First-principles data

MgMnN2Sr (P-3m1, No. 164) was studied in r2SCAN, where its net magnetic moment μ equals 0.00 μ_B/atom. Within PBE, LiMg(HF2)3 (R-3m) is found to have a net magnetic moment μ of 0.00 μ_B/atom. Cl6I3Sb (C2, No. 5) was studied in r²SCAN+D4, where its net magnetic moment μ equals 0.00 μ_B/atom. Within r2SCAN, NbS2Sn (P63/mmc, No. 194) is found to have a net magnetic moment μ of 0.00 μ_B/atom. Within HSE06, Al2N3Sc (Cmc21, No. 36) is found to have a net magnetic moment μ of 0.00 μ_B/atom. Within r2SCAN, Ni3TeI5 (P31m) is found to have a net magnetic moment μ of 0.00 μ_B/atom. Within r²SCAN+rVV10, orthorhombic silicon diphosphide (Pbam, No. 55) is found to have a net magnetic moment μ of 0.00 μ_B/atom. Within r²SCAN+rVV10, Hf3InN (Pm-3m, No. 221) is found to have a net magnetic moment μ of 0.00 μ_B/atom. RbCu2I3 (Pnma) was studied in r²SCAN+rVV10, where its net magnetic moment μ equals 0.00 μ_B/atom. Tl2CuF4 (I4/mmm) was studied in r²SCAN+rVV10 (remark: the magnetic order is undecided), where its net magnetic moment μ equals 0.00 μ_B/atom. Within r²SCAN+rVV10, AgI (silver iodide) (P63/mmc, No. 194) is found to have a net magnetic moment μ of 0.00 μ_B/atom. Within HSE06, Cu4RaSe4Sn (Amm2, No. 38) is found to have a net magnetic moment μ of 0.00 μ_B/atom. Within r²SCAN+rVV10, As4Fe2Na4Ti (I-42m, No. 121) is found to have a net magnetic moment μ of 0.00 μ_B/atom. NbRu2Sc (Fm-3m, No. 225) was studied in PBE, where its net magnetic moment μ equals 0.00 μ_B/atom. Within r²SCAN+rVV10, CsLuSe2 (P63/mmc) is found to have a net magnetic moment μ of 0.00 μ_B/atom. Within r2SCAN, Ag6GeO4I2 (R3) is found to have a net magnetic moment μ of 0.00 μ_B/atom.